Task: estimate the PBEsol ΔSCF on r²SCAN+rVV10 geometries result for an O atom (bonded to 2 Ge of the surface) of reacted N2O (split into N2 (with no bond to the surface) and O (on Ge)) on Ge(100)-(2×1) with every dimer capped by one OH and one H, the OH groups aligned on one side of the row (adsorption density 0.78 nm⁻²) (remark: other products may be lower).
Answer: O 1s binding energy (referenced to the vacuum level of the adsorbate-free surface, calibrated to one measured line) 534.97 eV

Task: estimate the HSE06-D3(BJ)//r²SCAN+rVV10 result for the etch step (*Ge)(*Si)GeCl2 + H(g) → (*Si)GeHCl2 + *Ge• (H• breaking the Ge-Ge back bond; once the site has reacted with 1 Cl2) on Si₀.₅Ge₀.₅(100)(2×1) with two Cl per dimer (one on each atom) (at a site with one Ge that starts bonded to Cl at 2.18, Cl at 2.27, Si at 2.44 and Ge at 2.52 Å, whose 2.52 Å bond breaks, 1.22 nm² cell) (remark: includes the strain of a crowded layer; its k-points omit Γ, so the gap may be too wide; one random arrangement of the alloy; other bonds change too).
Answer: theoretical electronic band gap of the product-adsorbed thin slab, with surface states included 1.04 eV

Q: What does r2SCAN meta-GGA give for migration of the F interstitial in TiB₂ in P6/mmm (highest saddle point for diffusion in the (001) plane, F coordinated by 2 B and 2 Ti)?
A: The vibrational quantum of F for the lower of two modes orthogonal to the reaction coordinate (rigid host) is 38 meV and the higher vibrational energy ħω of F perpendicular to the migration path (host atoms fixed) is 86 meV.

Q: What does rev-vdW-DF2 give for an ordered monolayer of the amine C4H11N (R-NH2 → RNH2*, R = butyl) on clean RuO₂(110) (3.4 × 10¹⁴ molecules/cm², 2 per cell) (remark: this kind of calculation missed its lab check; r2SCAN+rVV10's magnetism here may be an artefact; such changes were mostly too negative; without spin, though the layer may be magnetic)?
A: The work function change upon coating is -1.99 eV.

Task: estimate the r2SCAN meta-GGA result for 3C-SiC (F-43m) with Pb on 1.56% of the C sites (7.6×10²⁰ cm⁻³) (periodic array of neutral dopants, at the undoped r2SCAN lattice, no spin-orbit coupling) (remark: not checked against measurements).
Answer: theoretical first moment of the Pb p gap-state energy referenced to the VBM 1.04 eV, theoretical lead p gap-level bottom, from the VBM 0.65 eV, theoretical upper edge of the Pb p gap level relative to the VBM 1.33 eV, occupancy of the Pb p level in the band gap 100 % and Pb site projection of the Pb p impurity level in the gap 31 %

Task: estimate the rev-vdW-DF2 result for the reaction Ti(N(CH3)2)2Cl2* + SiCl3* → Ti(N(CH3)2)2Cl* + SiCl4* on Si/Ti-terminated C54-TiSi2(131) (axes a < b < c) (remark: this method puts whole depositions too far uphill).
Answer: reaction energy with each species adsorbed separately 1.63 eV

Q: What does optB86b-vdW on r²SCAN geometries give for Coᵢ in IrO₂ in P4₂/mnm (remark: not checked against measurements)?
A: The dissolution energy of Co, referenced to bulk Co is 2.59 eV.

Q: What does r2SCAN meta-GGA give for N(O)–Hᵢ in C-type Y₂O₃ (charge 0, C1 symmetry, local vibrational mode: the highest of 3, mainly a stretch of N-H)?
A: The kinetic energy distribution (KED) fraction for the H atom in the defect is 0.94, the kinetic energy distribution (KED) fraction for the N atom in the defect is 0.07 and the angle of the mode eigenvector to a ⟨111⟩ axis at the defect's hydrogen atom is 6 °.

Q: What does r²SCAN + transition-state theory with r²SCAN vibrations give for the Si vacancy on the Si termination of C11b-phase WSi₂(101) (non-reconstructed surface, lowest-γ termination) (remark: this method missed its lab check on pure metals' adatoms; this ideal face wouldn't be stable in equilibrium; may not be converged with the cell's size)?
A: The log10 of the surface-layer thickness–diffusivity product for mass transport (δD, cm^3 s^-1), 100 °C, across [010], at exact stoichiometry is -57.4, the log10 of the surface-layer thickness–diffusivity product for mass transport (δD, cm^3 s^-1), 300 °C, across [010], at exact stoichiometry is -40.2 and the log10 of the surface-layer thickness–diffusivity product for mass transport (δD, cm^3 s^-1), 400 °C, across [010], at exact stoichiometry is -35.4.

Q: What does DD-PBE0 on HSE06 geometries give for Co(Sn) in rutile SnO₂ (charge -1, spin 2, about D2h symmetry, nucleus: Sn with 6 O at 2.03 to 2.09 Å, 3.68 Å from the atom with the most spin, mean of 4 alike) (remark: the isotropic part lacks core polarization)?
A: The isotropic component of the tin-119 hyperfine tensor is -2.30 MHz and the anisotropic part (A∥ − a)/2 of the ¹¹⁹Sn hyperfine interaction is -1.05 MHz.

Q: What does RPBE//rev-vdW-DF2 give for NiH(tmeda)Cl adsorbed on Al-terminated NiAl(100) (tmeda: tetramethylethylenediamine) (remark: the same calculation in rev-vdW-DF2 missed its lab check)?
A: The formation energy E_f with respect to solid nickel and gaseous CH₄, NH₃, HCl and H₂ is 4.32 eV.

Task: estimate the r2SCAN meta-GGA result for a free-standing wire, 0.45 nm across and running along [001], of Pt₂Si in I4/mmm (6-atom Pt₄Si₂ repeat unit) (remark: partly reconstructed from the ideal cut).
Answer: theoretical bandgap 0.09 eV

Q: What does HSE06 hybrid DFT give for Ptᵢ in zinc-blende GaAs in F4̄3m (charge +1, spin 1/2, about C1 symmetry, nucleus: Ga with 4 As at 2.44 to 2.46 Å, 2.44 Å from the atom with the most spin)?
A: The spin-up minus spin-down electron count in the atom's Voronoi cell is -0.001 electrons, the s contribution to the site's PAW-sphere spin magnetisation is -0.003 electrons, the p-orbital spin population in the atom's PAW sphere is -0.008 electrons and the d contribution to the site's PAW-sphere spin magnetisation is 0.006 electrons.

Task: estimate the DFT (PBEsol) result for Ce-substituted Pca2₁ ZrO₂, 12.5% of cation sites ((001) film with ε_xx = ε_yy = -2% in the film plane, one Zr₂₈Ce₄O₆₄ SQS supercell, all polar units switched together via the tetragonal phase) (remark: the same calculation in r2SCAN+rVV10 missed its lab check; real films switch at far lower fields).
Answer: intrinsic coercive field from the maximum slope of the switching path, forward 7.3 MV/cm and intrinsic switching field from the maximum slope of the energy path, backward 7.0 MV/cm

Task: estimate the HSE06-D3(BJ)//r²SCAN+rVV10 result for the ligand transfer F* + Zn(C2H5)2 → C2H5* + ZnF(C2H5), which hands C2H5 to a top Zr atom (originally bonded to 6 F) on β-ZrF4(-111) (1.80 nm² cell) (remark: r2SCAN+rVV10 missed its lab check on barriers; a lower path may exist).
Answer: forward activation barrier starting from the adsorbed reactant 0.41 eV, relative energy of the transition state, with the separated reactants as zero -0.28 eV and reverse activation energy from the adsorbed products 0.09 eV

Task: estimate the HSE06 ΔSCF on r²SCAN+rVV10 geometries result for a surface Zr atom (bonded to 6 O, and to As of the adsorbate; 1.6 Å below the adsorbate-free surface's top heavy atom) beside intact adsorbed AsH3 on hydroxylated monoclinic ZrO2(-111), with 4.5 bridging OH per nm² (coverage 0.75 per nm²) (remark: its lab check passed, but had no case like this; its calibration, in a metal, may not carry over; less sure for a transition metal in a compound).
Answer: Zr 3d5/2 binding energy (referenced to the vacuum level of the adsorbate-free surface, calibrated to one measured line) 185.84 eV

Task: estimate the TASK on r²SCAN geometries result for Si3Ge (P-4m2) with C on 1.56% of the Ge sites (1.9×10²⁰ cm⁻³) (ordered alloy, periodic array of neutral dopants, at the undoped r2SCAN lattice, no spin-orbit coupling) (remark: the same calculation in HSE06 missed its lab check).
Answer: theoretical ΔE_g on doping (host-like band edges) 0.006 eV

Q: What does ωB97M-V/SMD//B3LYP-D4 give for aqueous hydrolysis of the Si–P bond in the SiF₃–PH₂ cluster model of P-doped Si (3 additional explicit water molecules, pure water, associative mechanism) (remark: this method missed its lab check)?
A: The ΔG(separated reactants → product complex) at 25 °C is -56.0 kJ/mol.

Q: What does rev-vdW-DF2 give for the formation of Ir(CO)₃* and Cl* from IrCl(CO)₃* on the Al/Ir-terminated IrAl(110) slab with H preadsorbed at an areal density of 7.8 nm⁻² (slab cell with a surface area of 1.02 nm²) (remark: this method missed its lab check on clean surfaces' barriers)?
A: The E_TS relative to the gas-phase reactant is -2.82 eV.

Q: What does DFT (PBEsol) give for lateral F diffusion within the coincidence-lattice interface of Cu(111) on N-terminated TiN(111) (surface cell ratio 4:3, misorientation 30°, ε1 = -2.4% and ε2 = -2.4% in TiN) (remark: the same calculation in r2SCAN missed its lab check; an idealized interface)?
A: The relative energy of substitutional F, referenced to the most stable F state there is 0.00 eV and the relative energy of the substitutional F–vacancy pair on Cu sites, referenced to the most stable F state there is 0.28 eV.

Task: estimate the r²SCAN with a full core hole result for an O atom (of a hydroxyl; neighbours Ga at 1.93 Å (which has 5 O), In at 2.41 Å (7 O); H at 0.971 Å; 0.97 Å from the defect) at interstitial H (charge +1; as a hydroxyl; nearest metals Ga at 2.3 Å, In at 2.7 Å, Ga at 3.1 Å, In at 3.3 Å and Ga at 3.3 Å) in amorphous oxide of In and Ga in the atomic ratio 1:2 (broadened by 1 eV, energy scale aligned to the experimental peak of ZnO) (remark: such values missed their lab check; a learned potential made the glass).
Answer: rising-edge energy at 0.25 Mb in the O K-edge absorption spectrum 533.71 eV, spectral centroid E_c of the oxygen K-edge absorption in the range 528 to 548 eV 538.96 eV, position of the 1st of 3 absorption peaks at the O K edge 535.7 eV, energy position of oxygen K-edge XANES peak 2 of 3 538.9 eV and O K-edge XANES peak position (peak 3 of 3) 546.2 eV

Task: estimate the RPBE result for C(B)–v(B) in hexagonal BN (at the measured lattice, charge -1, Cs symmetry, local vibrational mode: the only one, mainly a stretch of N-C).
Answer: mode frequency (harmonic) 1641 cm-1

Task: estimate the HSE06 on r²SCAN+rVV10 geometries result for the antipolar Pbca phase of HfO₂ with uncompensated oxygen vacancies at 3.12% of the oxygen sites (Hf₃₂O₆₂ supercell in its lowest-energy orientation, clamped to the +2% biaxially strained (001) plane of the polar phase) (remark: not checked against measurements).
Answer: shift of the highest occupied level from its position in the polar Pca2_1 film, using anion alignment -0.09 eV and anion-aligned conduction band edge, with the polar Pca21 film's conduction band edge as zero -0.03 eV

Q: What does HSE06 hybrid DFT give for V_O near the GeO₂/Ge(111) interface (interface 1, depth 3.0 Å into a-GeO₂, 2 germanium neighbors) (remark: one site in one model; one charge is only metastable; this method missed its lab check)?
A: The ε(+1/0) − E_VBM, Ge is -1.82 eV, the E_C − E_t (+1/0, Ge) is 2.49 eV, the (+1/0) charge transition level above the a-GeO₂ VBM is 1.56 eV and the trap level (+1/0) below E_C of a-GeO₂ is 3.62 eV.